| compound | space group | theory | remark | result | experiment |
|---|---|---|---|---|---|
| Fe$_3$Rh | Fm-3m, #225 | r²SCAN | - | largest atomic moment 3.12 μB; magnetisation 2.22 T; size of the spin polarisation at Fermi level 36 %; lead of parallel spins over the best other order 231 meV per magnetic atom | Fe0.75Rh0.25 (alloy): saturation moment per atom = 2.39 μB (0 K) |
| La2Ni4CuB4 | C2/m | r²SCAN | - | density 7.29 g/cm³; energy above competing phases 5 meV/atom; cohesive energy 5.45 eV/atom; states at Fermi level 0.46 per eV per atom | - |
| Bi$_3$AsTe$_6$ | R3m, #160 | r²SCAN with independent particles and HSE06's gap, where absorption reaches 1 per μm | by direct transitions alone, 0.18 eV above the indirect gap | photon energy at which absorption reaches 1 per μm 0.96 eV | - |
| TmRu$_2$Ge$_2$ | I4/mmm, #139 | r²SCAN | - | energy of formation -0.7 eV/atom | - |